Calculated properties

rock-salt NaCl (space group Fm-3m) | r2SCAN | √⟨u²⟩ per Cartesian component for Na at 298 K: 0.140 angstrom | √⟨u²⟩ per Cartesian component for Cl at 298 K: 0.128 angstrom
BaSrAg₂S₂F₂ (space group P4mm) | r2SCAN | √⟨u²⟩ per Cartesian component for Ag at 298 K: 0.154 angstrom | √⟨u²⟩ per Cartesian component for Ba at 298 K: 0.093 angstrom | √⟨u²⟩ per Cartesian component for Sr at 298 K: 0.098 angstrom | √⟨u²⟩ per Cartesian component for S at 298 K: 0.103 angstrom | √⟨u²⟩ per Cartesian component for F at 298 K: 0.106 angstrom
Sr2ZnN2 (space group I4/mmm) | r2SCAN | √⟨u²⟩ per Cartesian component for Sr at 298 K: 0.086 angstrom | √⟨u²⟩ per Cartesian component for Zn at 298 K: 0.089 angstrom | √⟨u²⟩ per Cartesian component for N at 298 K: 0.097 angstrom
YSb₃O₉ (space group P2₁/m) | r2SCAN | √⟨u²⟩ per Cartesian component for Y at 298 K: 0.063 angstrom | √⟨u²⟩ per Cartesian component for Sb at 298 K: 0.052 angstrom | √⟨u²⟩ per Cartesian component for O at 298 K: 0.075 angstrom
DyAsSe (space group Pnma) | r2SCAN | √⟨u²⟩ per Cartesian component for Dy at 298 K: 0.076 angstrom | √⟨u²⟩ per Cartesian component for As at 298 K: 0.083 angstrom | √⟨u²⟩ per Cartesian component for Se at 298 K: 0.075 angstrom
BaUO₄ (space group Pbcm) | r2SCAN | √⟨u²⟩ per Cartesian component for Ba at 298 K: 0.093 angstrom | √⟨u²⟩ per Cartesian component for U at 298 K: 0.064 angstrom | √⟨u²⟩ per Cartesian component for O at 298 K: 0.105 angstrom
LaRuSi₂ (space group P2₁/m) | r2SCAN | √⟨u²⟩ per Cartesian component for La at 298 K: 0.072 angstrom | √⟨u²⟩ per Cartesian component for Ru at 298 K: 0.064 angstrom | √⟨u²⟩ per Cartesian component for Si at 298 K: 0.076 angstrom
AlCrSe₃ (space group Pnma) | r2SCAN | √⟨u²⟩ per Cartesian component for Al at 298 K: 0.104 angstrom | √⟨u²⟩ per Cartesian component for Cr at 298 K: 0.091 angstrom | √⟨u²⟩ per Cartesian component for Se at 298 K: 0.099 angstrom